Computed values

half-Heusler TiPtGe in #216 by HSE -> calculated energy gap 1.6 eV
ordered W$_{0.5}$Mo$_{1.5}$N in #44, under biaxial strain of +0.8% in the (100) plane by GGA-PBE -> calculated energy gap 0.0 eV
In4P3As in Cm by r2SCAN+D3(BJ) -> calculated energy gap 0.8 eV
AuAgCl$_{2}$ in #160 by GGA-PBEsol (remark: doubtful: the gap is so narrow that the bands may be crossed or inverted) -> calculated energy gap 0.1 eV
PtAu$_{3}$Sn$_{4}$ in #10 by rVV10 -> calculated energy gap 0.0 eV
Hf$_{4}$S$_{2}$Se$_{3}$Te$_{3}$ in #156, -1% [1-100] uniaxial strain by PBE+D3(BJ) -> calculated energy gap 0.0 eV
Cd$_{4}$Mg$_{2}$S$_{3}$Se$_{3}$ in #156 by PBEsol0 -> calculated energy gap 2.6 eV
GaNbC$_{2}$ in #186 by LAK -> calculated energy gap 0.4 eV